Calculated properties

A (101)-oriented surface of copper monoxide (CuO) in P42/mmc, No. 131 (slab thickness = 10.1 Å) was studied in LDA+U (remark: doubtful: it includes the strain energy of another functional's geometry), where its surface energy equals 1.2 J m-2.